First-principles data

GLLB-SC run on ZnHgSSe in P3m1 finished: calculated band gap = 1.02 eV
HSE06 run on YSH in P-6m2 finished: calculated band gap = 2.41 eV
HSE06+D3(BJ) run on CH3N3O2Se in P-1, on the lattice of CH3N3O2S finished: calculated band gap = 4.89 eV
r2SCAN run on GaAl4N5 in I4/m, -4.5% uniaxial strain along [100], other dimensions held finished: calculated band gap = 4.25 eV
HSE06 run on MgCuZn4O6 in P3 (remark: doubtful) finished: calculated band gap = 2.43 eV
SOGGA run on V4Mo3Ru2 in P-3m1, at 2 GPa finished: calculated band gap = 0.00 eV
PBEsol run on Ag3TaS3Te in R3m finished: calculated band gap = 1.68 eV
DSH+SOC run on gamma-tellurium dioxide, +1% uniaxial strain along [001] finished: calculated band gap = 5.09 eV [experiment: unstrained TeO2 (amorphous): optical gap 3.79 eV (UV optical absorption)]